PBEsol+DMFT gives MnGa4CuSe8 [No. 160] ((0001) plane strained biaxially by +3%) a largest lasting moment of a d shell in the paramagnet of 3.869 μB and a largest instantaneous moment of a d shell of 3.998 μB.
PBEsol+DMFT gives Cu5PtCo [No. 160] a largest lasting moment of a d shell in the paramagnet of 1.251 μB, a largest instantaneous moment of a d shell of 1.781 μB and a mass enhancement of the quasiparticles of 2.955.
PBEsol+DMFT gives Ni7Fe2 [No. 162] a largest lasting moment of a d shell in the paramagnet of 2.144 μB and a largest instantaneous moment of a d shell of 2.527 μB.
PBEsol+DMFT gives Ta3TiCr2Pt2 [I4mm] a largest lasting moment of a d shell in the paramagnet of 0.099 μB, a largest instantaneous moment of a d shell of 1.763 μB and a mass enhancement of the quasiparticles of 1.071.
PBEsol+DMFT gives Cr2GeN [P63/mmc] (on the lattice of Ti2GeN) a largest lasting moment of a d shell in the paramagnet of 2.760 μB and a largest instantaneous moment of a d shell of 3.179 μB.
PBEsol+DMFT predicts that Mn2FeAs [F-43m] (+0.5% uniaxial strain along [111]) has a largest lasting moment of a d shell in the paramagnet of 2.793 μB and a largest instantaneous moment of a d shell of 3.091 μB.
PBEsol+DMFT gives RhSr2CdO5 [No. 71] a largest lasting moment of a d shell in the paramagnet of 0.272 μB, a largest instantaneous moment of a d shell of 1.359 μB and a mass enhancement of the quasiparticles of 1.308.
PBEsol+DMFT gives L12 TiCo3 [Pm-3m] (-0.75% uniaxial strain along [111]) a largest lasting moment of a d shell in the paramagnet of 0.304 μB, a largest instantaneous moment of a d shell of 1.616 μB and a mass enhancement of the quasiparticles of 1.595.
PBEsol+DMFT predicts that Fe6PtNi [I4/mmm] has a largest lasting moment of a d shell in the paramagnet of 1.760 μB, a largest instantaneous moment of a d shell of 2.375 μB and a mass enhancement of the quasiparticles of 3.963.
PBEsol+DMFT predicts that SnCo2Ni5 [No. 139] has a largest lasting moment of a d shell in the paramagnet of 1.176 μB, a largest instantaneous moment of a d shell of 1.719 μB and a mass enhancement of the quasiparticles of 2.533.
PBEsol+DMFT gives V3As2 [P4/m] (-3% biaxial strain in the (110) plane) a largest lasting moment of a d shell in the paramagnet of 1.115 μB, a largest instantaneous moment of a d shell of 2.152 μB and a mass enhancement of the quasiparticles of 1.630.
PBEsol+DMFT predicts that VCs2Br4I2 [No. 139] has a largest lasting moment of a d shell in the paramagnet of 1.172 μB and a largest instantaneous moment of a d shell of 1.783 μB.